Simulation summary

We ran r²SCAN on Zr$_3$Gd$_4$O$_{12}$ [P1, no. 1] (for T = 300 K) and found that its a-axis phonon thermal conductivity κ$_{ph}$ is 2.8 W m⁻¹ K⁻¹, its lattice thermal conductivity κ$_l$ in the b direction is 2.3 W m⁻¹ K⁻¹ and its lattice thermal conductivity along [001] is 2.1 W m⁻¹ K⁻¹.

When SiO$_2$ [R$\bar{3}$, no. 148] is calculated with r²SCAN, the E$_{form}$ is -3.01 eV per atom. In experiments on SiO2 (alpha quartz, P3121), the formation enthalpy is -910.7 kJ/mol (single crystal, 298.15 K).

When CaCuO2 [Cmmm] (at 300 K) is calculated with r²SCAN, the lattice thermal conductivity along the a axis within a single 100 nm grain is 5.2 W m⁻¹ K⁻¹, the intragrain lattice thermal conductivity along b for a grain size of 100 nm is 5.6 W m⁻¹ K⁻¹ and the lattice thermal conductivity κ$_L$ of an individual 100 nm crystallite along the c axis is 5.9 W m⁻¹ K⁻¹.

We ran r²SCAN on Ca2ZnAs2 [Cmc21] (at 300 K) and found that its median group speed of heat-carrying modes in the direction of poorest heat conduction is 2.0 km s⁻¹ and its median lifetime of phonons carrying heat along the worst-conducting direction is 10 ps.

We ran r2SCAN + spin-orbit coupling on holes in MgRbBO$_3$ [P2$_1$3, no. 198] (remark: The holes are so heavy that they may hop rather than move in bands, which the calculation assumes) and found that its thermopower at 600 K for a doping level of 1e+18 cm⁻³ is 814 uV/K, its thermopower at 600 K for a doping level of 1e+19 cm⁻³ is 615 uV/K, its thermopower at 600 K for a doping level of 1e+20 cm⁻³ is 416 uV/K and its thermopower at 600 K for a doping level of 1e+21 cm⁻³ is 213 uV/K.

We ran r²SCAN on MoMgSr$_2$O$_6$ double perovskite [P2$_1$/c, no. 14] (remark: without LO-TO splitting) and found that its ω$_{max}$(Γ) is 821 1/cm.

When the Cu 2p3/2 core level of Sc6Cu2O [P21/c] is calculated with HSE06, the electron binding energy with the Fermi level taken as zero is 931.08 eV.

When Bi$_2$LuO$_4$Br [P4/mmm, no. 123] is calculated with HSE06, the high-frequency relative permittivity is 5.14, the refr. index is 2.27, the refractive index anisotropy (Δn) is 0.142, the sub-bandgap reflectance is 0.150 and the α$_{el}$ is 18.9 Å³ per formula unit.

When 1T-Ta$_2$CS$_2$ [P$\bar{3}$m1, no. 164] is calculated with r2SCAN+rVV10, the vib. free energy (50 K) is 55 meV atom⁻¹, the vib. free energy (100 K) is 53 meV atom⁻¹, the vib. free energy (200 K) is 41 meV atom⁻¹, the vib. free energy (298 K) is 21 meV atom⁻¹, the vib. free energy (600 K) is -79 meV atom⁻¹ and the vib. free energy (1000 K) is -269 meV atom⁻¹.

When PbVO3Cl [Pnma] is calculated with r2SCAN+rVV10, the first moment of the normalized lead partial phonon density of states is 62 1/cm, the first moment of the normalized vanadium partial phonon density of states is 368 1/cm, the first moment of the normalized oxygen partial phonon density of states is 434 1/cm and the first moment of the normalized chlorine partial phonon density of states is 167 1/cm.

We ran r²SCAN on Pd$_2$Zr [I4/mmm, no. 139] and found that its energy of the highest-frequency phonon mode is 28 meV.

When ZrCs$_2$O$_3$ [Cmcm, no. 63] is calculated with r²SCAN, the rms displacement u$_{rms}$ of O along [100] at T = 298 K is 0.149 Å, the r.m.s. amplitude of vibration of oxygen parallel to the b axis at 298 K is 0.138 Å and the square root of the c-axis mean-square displacement (MSD) of O at 298 K is 0.131 Å.

When BiTe$_2$ [C2/m, no. 12] is calculated with r2SCAN+rVV10, the average on-site IFC (Bi) is 74 N/m and the average on-site IFC (Te) is 77 N/m.

When ordered Ba$_{0.75}$Sr$_{0.25}$O [Cmmm, no. 65] is calculated with r²SCAN (remark: without LO-TO splitting), the ω$_{max}$(Γ) is 417 1/cm.

We ran r²SCAN on B$_4$TeO$_8$ [C2/c, no. 15] and found that its high-frequency relative permittivity is 3.73, its ionic dielectric constant ε$_{ion}$ is 13.6, its refr. index is 1.93, its refractive index anisotropy (Δn) is 0.161, its sub-bandgap reflectance is 0.101 and its α$_{el}$ is 12.8 Å³ per formula unit.

We ran r2SCAN + spin-orbit coupling on In2SeS [P3m1] (remark: The undoped crystal's own electrons and holes change the coefficient by 10 μV/K or more up to 10¹⁸ per cm³ at 900 K, and the second set's often at heavier doping and lower temperature too. Those values hang on the gap, and on giving electrons and holes the same relaxation time. r2SCAN usually makes a gap too narrow. HSE06 gives these bands a gap of 1.04 eV) and found that its thermopower S (undoped, T = 600 K) is -349 uV/K and its thermopower S (undoped, T = 900 K) is -258 uV/K.